With DFT-r2SCAN, we obtain for a (001)-oriented surface of triclinic RuGdO4 (P-1) a surface energy of 1.13 J/m2.

With DFT-r2SCAN, we obtain for a (10-10)-oriented surface of strontium hexaaluminate (Al12SrO19) a surface energy of 2.03 J/m2.

With DFT-r2SCAN, we obtain for a (21-30)-oriented surface of hexagonal ScCaCCl (P63mc) a surface energy of 0.96 J/m2.

Calculations on the (231) surface of FeNi4 (I4/m) with DFT-r2SCAN yield a surface energy of 2.40 J/m2.

With DFT-r2SCAN, we obtain for a (01-15)-oriented surface of rhombohedral Zr2MgSrN4 (R-3m) a surface energy of 1.14 J/m2.

With DFT-r2SCAN, we obtain for a (001)-oriented surface of tetragonal Th2CuAgN2Te2 (P-4m2) (remark: may be polar) a surface energy of 1.31 J/m2.

Calculations on a (101)-oriented surface of monoclinic SnMgCu2S4 (Pm) with r²SCAN+rVV10 yield a surface energy of 0.60 J/m2.

With r²SCAN+rVV10, we obtain for the (10-14) surface of Pb2SbF (R-3m) a surface energy of 0.33 J/m2.

Calculations on a (331)-oriented surface of cubic Fe4MnTi (F-43m) with DFT-r2SCAN yield a surface energy of 2.47 J/m2.

With DFT-r2SCAN, we obtain for a (001)-oriented surface of tetragonal MnLiP (P4/nmm) a surface energy of 0.57 J/m2.

Calculations on a (10-11)-oriented surface of hexagonal CoTe (P63/mmc) with DFT-r2SCAN yield a surface energy of 0.47 J/m2.

Calculations on the (170) surface of Be4BO4N (Cmc21) with DFT-r2SCAN yield a surface energy of 1.60 J/m2.

With DFT-r2SCAN, we obtain for the (100) surface of Cr3FeNiSiC (F-43m) a surface energy of 2.65 J/m2.

Calculations on a (001)-oriented surface of monoclinic SnSiS3 (C2/m) with r²SCAN+rVV10 yield a surface energy of 0.13 J/m2.

Calculations on a (11-21)-oriented surface of hexagonal Co3W (P-6m2) with DFT-r2SCAN yield a surface energy of 2.19 J/m2.

Calculations on a (110)-oriented surface of pyrochlore Ir2Bi2O7 with DFT-r2SCAN yield a surface energy of 1.31 J/m2.